Computed values

Crystal, Symmetry, Method, Maximum atomic magnetic moment μ_max [μB], Saturation magnetic polarisation J_s [T], Absolute value of the spin polarization at E_F [%], Energy change from FM to the most stable non-FM ordering [meV per magnetic atom]
ScZrTa2Fe8 intermetallic, "P3m1, trigonal", r2SCAN, 2.58, 1.05, 15, 37.5